crystal & case & method & remark & net Ru GPC at 300 °C [atoms/nm²] & net Ru GPC at 400 °C [atoms/nm²] \\
\hline
Ru-on-Ru(10-15) thermal ALD with the Ru(dmpd)2 half-cycle followed by the HCOOH half-cycle & doses: 10 Pa for 2 s then 100 Pa for 10 s, with 5 s purges, dmpd: 2,4-dimethylpentadienyl & a mean-field microkinetic model on r2SCAN+rVV10//rev-vdW-DF2 (worse than guessing on published processes) & this model missed its lab check; every site acts as a step edge in the model; the precursor already loosens a ligand as it lands; the model has no sink for the precursor's carbon, so any that stays limits growth; self-limited growth & 1.7 & 2.2 \\